A v(Ga)× center (site 1 of 3) in Ga₅N₂As₃ in No. 5 (supercell size: 30 atoms) was studied in GGA-PBEsol, where its DOS near EF (about ±0.4 eV) equals 0.185 states/eV per atom.
Al₉Ru₂Y₃ in No. 71 was studied in BLYP, where its DOS near EF (about ±0.4 eV) equals 0.415 states/eV per atom.
Within TPSS, a Ru(Ir)× center (14-fold site) in Al₄NiIr₂Ru in No. 99 (supercell size: 32 atoms) is found to have a DOS near EF (about ±0.4 eV) of 0.260 states/eV per atom.
Bi₃Sn₂In₅Au₅ in No. 160 was studied in r²SCAN+SOC, where its DOS near EF (about ±0.4 eV) equals 0.369 states/eV per atom.
Al₅GaCo₆ in No. 65 was studied in OFR2, where its DOS near EF (about ±0.4 eV) equals 0.508 states/eV per atom.
Within GGA-PBEsol, a Rhᵢ× center in Pt₃RhSr₂Si₄ in No. 115 (supercell size: 30 atoms) is found to have a DOS near EF (about ±0.4 eV) of 0.466 states/eV per atom.
A Ti(V) center in ordered VCl₁.₅Br₁.₅ in No. 189 (16.7% Ti doping) was studied in rev-vdW-DF2, where its DOS near EF (about ±0.4 eV) equals 0.603 states/eV per atom, its electron spin polarization in an energy window around EF equals 77.09 %, its net spin magnetic moment per cell equals 9.008 μ_B and its maximum spin magnetic moment on a single atom equals 1.842 μ_B.
Within r²SCAN+rVV10, a Fe(Co) center (site 3 of 3) in Co₇IrSi₈ in No. 146 (1 out of 14) is found to have a DOS near EF (about ±0.4 eV) of 0.470 states/eV per atom.
Within GGA-PBEsol, Zr2Ru3NiSiGe2 in Pm is found to have a DOS near EF (about ±0.4 eV) of 0.639 states/eV per atom, a polycrystalline shear modulus in the Voigt-Reuss-Hill approximation of 60.16 GPa, a VRH Young's modulus of 163.6 GPa, a maximum zone-centre vibrational frequency of the computational cell of 409.2 cm^-1, a Voigt-Reuss-Hill Poisson ratio ν_VRH of 0.360 and a longitudinal wave velocity of the polycrystalline aggregate of 5.599 km/s.
Y₈Ge₃TeSe₄ in No. 166 was studied in DFT-LDA, where its DOS near EF (about ±0.4 eV) equals 0.267 states/eV per atom.
Sn₅TeSe₅ in No. 2 was studied in GGA-PBEsol, where its DOS near EF (about ±0.4 eV) equals 0.431 states/eV per atom.
Within GGA-PBEsol, a Nb(Ti) center in C15 Co₂Ti in No. 227 (1 out of 8) is found to have a DOS near EF (about ±0.4 eV) of 1.405 states/eV per atom.
FeTaHf₂ in No. 69 was studied in GGA-PBEsol (remark: doubtful: it relaxed to a cell whose proportions differ from the given one's by over 8%), where its DOS near EF (about ±0.4 eV) equals 0.985 states/eV per atom, its electron spin polarization in an energy window around EF equals 1.44 % and its maximum spin magnetic moment on a single atom equals 0.736 μ_B.
Ca2Rh4InSb3 in P-4m2 was studied in BEEF-vdW, where its DOS near EF (about ±0.4 eV) equals 0.594 states/eV per atom.
Sn₃In₈ in No. 12 was studied in vdW-DF, where its DOS near EF (about ±0.4 eV) equals 0.453 states/eV per atom.
Within r2SCAN meta-GGA, a neutral C interstitial in Co5Ag3 in P2/m (32-atom cell) is found to have a DOS near EF (about ±0.4 eV) of 0.695 states/eV per atom, an electron spin polarization in an energy window around EF of -59.68 %, a net spin magnetic moment per cell of 35.37 μ_B and a maximum spin magnetic moment on a single atom of 1.981 μ_B.
Ge substituting for Si in IrPtSi in F-43m (1 in 8) was studied in r²SCAN+SOC, where its DOS near EF (about ±0.4 eV) equals 0.331 states/eV per atom.
A neutral C interstitial in CaLa4Te5 in I4/m (30-atom cell) was studied in r2SCAN meta-GGA, where its DOS near EF (about ±0.4 eV) equals 0.482 states/eV per atom.
Within HISS, Ga3NAsSb in Cm is found to have a DOS near EF (about ±0.4 eV) of 0.044 states/eV per atom.
Within vdW-DF2, a v(P)× center (site 7 of 8) in ordered Ta₀.₅Nb₀.₅MoP₂ in No. 156 (supercell size: 48 atoms) is found to have a DOS near EF (about ±0.4 eV) of 0.489 states/eV per atom.
A neutral Zr vacancy (site 1 of 2) in Zr2Ti2CrN5 in R3m (40-atom cell) was studied in r²SCAN+rVV10, where its DOS near EF (about ±0.4 eV) equals 0.304 states/eV per atom, its electron spin polarization in an energy window around EF equals -8.08 %, its net spin magnetic moment per cell equals 9.172 μ_B and its maximum spin magnetic moment on a single atom equals 2.418 μ_B.
A neutral Mn-on-Pt antisite (site 1 of 4) in La2MnPt9 in P4/mmm (24-atom cell) was studied in r2SCAN meta-GGA, where its DOS near EF (about ±0.4 eV) equals 0.515 states/eV per atom, its electron spin polarization in an energy window around EF equals 10.73 %, its net spin magnetic moment per cell equals 14.38 μ_B and its maximum spin magnetic moment on a single atom equals 4.126 μ_B.
A Bi(Sb) center in Au₂Sr₂Sb in No. 71 (25% Bi doping) was studied in HISS, where its DOS near EF (about ±0.4 eV) equals 0.398 states/eV per atom.
Ni₂ZrSi₂ in No. 139 was studied in DFT-LDA, where its DOS near EF (about ±0.4 eV) equals 0.610 states/eV per atom.